| Compound | Case | Method | Remark | Result |
|---|---|---|---|---|
| perovskite SrTiO3 with 2 Ta for Ti and 1 Sr vacancy in 8 formula units | lowest arrangement found, stress-free, space group P2, pseudocubic axes a ≤ b ≤ c | PBEsol on r²SCAN+rVV10 geometries | this method missed its lab check | optical permittivity along a 5.93; optical permittivity along b 5.99; optical permittivity along c 5.70 |
| In-substituted m-phase ZrO2 (P21/c) with an In cation fraction of 6.25% and a compensating O-vacancy fraction of 1.56% | 0% biaxial strain relative to the polar phase's (001) plane, lowest-energy orientation for this phase, one Zr30In2O63 SQS cell | r²SCAN+rVV10 | not checked against measurements | shortest edge of the pseudocubic cell 5.069 Å; middle edge of the pseudocubic cell 5.269 Å; longest edge of the pseudocubic cell 5.290 Å |
| amorphous indium gallium zinc oxide with an atomic ratio of In:Ga:Zn = 1:4:1 | O atom (bonded to 3 Ga; 1.85 Å from the defect) at an O vacancy (charge +2; the missing O was bonded to 3 Ga; nearest metals Ga at 2.0 Å, Ga at 2.1 Å, Ga at 2.2 Å, Ga at 2.9 Å and Ga at 3.5 Å) | r²SCAN | not checked against measurements; a learned potential made the glass; includes a lasting rearrangement of the glass; without the cell's charged background, about 0.2 eV higher per unit of positive charge; with the core hole its sign may differ | initial-state O 1s binding-energy shift (relative to its element's mean in the defect-free film) 0.75 eV; initial-state O 1s binding-energy shift (relative to the same atom without the defect) 0.24 eV |
| reaction Ru(chd)(CO)3* → Ru(cyclo[CH2CHCHCHCHCH])(CO)3* + H* on Ru(0001) precovered with 7.5 NH per nm² | 1.59 nm² cell, chd: 1,3-cyclohexadiene | RPBE//rev-vdW-DF2 | a lower path, on which other bonds change too, may exist | energy of the transition state relative to the gas-phase reactant 2.38 eV; energy of the transition state less that on the clean surface, both relative to the gas 2.66 eV |
| clean (-111)-oriented slab of monoclinic ZrO2 | ligand transfer O* + Hhfac → O-H* + hfac*, which hands hfac to a top Zr atom (originally bonded to 6 O), periodic surface cell, 1.33 nm² in area | RPBE//r²SCAN+rVV10 | not checked against measurements | reaction energy (from the separated reactants to the product) -0.46 eV; reaction energy (from the separated reactants to the product, in the surface's lowest form found) -0.78 eV |
| O-vacancy defect near the interface of an amorphous HfO2 film on amorphous In2O3 | a-HfO2 side, 0.7 Å from interface 2, local coordination 2 Hf + 2 In, Fermi level at the valence band maximum of a-In2O3, O2 molecule reference | r²SCAN | one site in one model; a nearby site is lower; a lower state of another sort isn't counted; not converged with the cell's size; a lower structure may be missing; not checked against measurements | formation energy (charge +2) 0.02 eV |
| [SbCl2(OH)3]2- in aqueous media | roughly square pyramidal, singlet | ωB97M-V/SMD//B3LYP-D4 with no outer waters | - | lowest Wiberg bond order from Sb to Cl 0.15; highest Wiberg bond order from Sb to Cl 0.19; lowest Wiberg bond order from Sb to hydroxide 0.62; highest Wiberg bond order from Sb to hydroxide 0.65 |
| clean W(110) | reaction MoCl5 → MoCl4* + Cl* at a full inhibitor layer of 2,2,6,6-tetramethyl-3,5-heptanedione (enol) (bound by Hthd → C11H19O2* + ½ H2; 1.3 per nm²), less one molecule per cell,, 1.48 nm² of surface per supercell | rev-vdW-DF2//r²SCAN+rVV10 | not checked against measurements; other bonds change too | reaction energy (from the separated reactants to the adsorbed products) -7.10 eV |
| aluminum–argon neutral-atom pair in isolation | state: lowest found, energy reference: free atoms | scalar-relativistic PBE0 | not checked against measurements | interaction energy (0.125 Å apart) 11705.9 eV; interaction energy (0.15 Å apart) 8556.4 eV; interaction energy (0.2 Å apart) 4954.7 eV; interaction energy (0.25 Å apart) 3115.0 eV; interaction energy (0.3 Å apart) 2106.3 eV; interaction energy (0.35 Å apart) 1518.4 eV |
| D022 TaPd3 | - | r²SCAN | not checked against measurements | squared Drude plasma energy (along a) 23.0 eV²; squared Drude plasma energy (along c) 16.5 eV² |
| anatase (TiO2) | Cr atom occupying a Ti lattice site, lowest formation energy configuration for each q | HSE06 | the supercell may bias an open shell's anisotropy; not checked against measurements | slope of the formation energy with tensile biaxial strain in the (001) plane (charge 0) -2 meV/%; slope of the formation energy with tensile strain under uniaxial stress along [100] (charge 0, minimum over orientations) -36 meV/%; slope of the formation energy with tensile strain under uniaxial stress along [100] (charge 0, maximum over orientations) 34 meV/% |
| Si(111) with a monolayer of hydrogen (one H bound to each top Si) | reaction Si-H* + InMe3 → Si-InMe2* + CH4 (ligand exchange on a hydrogen-ended surface), simulation box cross-sectional area: 1.15 nm2 | r²SCAN+rVV10 | - | H-C distance at the transition state (a bond that the reaction forms) 1.64 Å; In-Si distance at the transition state (a bond that the reaction forms) 3.03 Å; Si-H distance at the transition state (a bond that the reaction breaks) 1.83 Å; In-C distance at the transition state (a bond that the reaction breaks) 2.38 Å; lower bound on the transition state's imaginary frequency 1147 cm-1 |
| clean GaAs(110) | reaction Te (adatom) + As (top layer) → Te (top layer) + As (adatom) (an adatom's exchange into the top layer), 1.35 nm² cell | HSE06-D3(BJ)//r²SCAN+rVV10 | not checked against measurements | reaction energy 0.10 eV |
| gas-phase reaction CH3NC(CH3)NCH2 → CH3C(N)NCH2 + CH3 | - | a collision-limit estimate on PBE0-D3(BJ) with Lindemann falloff | not checked against measurements | log10 of an upper bound on the rate constant in s⁻¹ (300 °C, in 100 Pa of N2) -9.6 |
| clean Rh(111) | ordered monolayer of the phosphonic acid C12H27O3P (R-PO(OH)2 → RPO3H* + ½ H2, R = dodecyl), 4.02 molecules per square nanometre, with 1 in the computational cell | r²SCAN+rVV10 on rev-vdW-DF2 geometries | not checked against measurements | reaction energy per molecule (from the uncoated surface and the gas, negative if favourable) -2.70 eV; work function of the uncoated surface 5.25 eV |
| diffusion of the Si self-interstitial along the coincidence interface of tetragonal MoSi2(110) with Ti(0001) | 4:9 surface cells in registry, relative rotation 0.1°, titanium strained by 2.8% and 2.5% | r²SCAN | this method missed its lab check; an idealized interface; metastable, as the host can rebuild around the defect; the defect probably lies lower away from the interface | migration barrier (along [-111]) 1.07 eV; migration barrier (in the plane, perpendicular to [-111]) 1.07 eV; migration barrier in the easiest direction minus the bulk's 0.65 eV; migration barrier in the easiest direction minus the bulk's, plus the segregation energy -4.42 eV |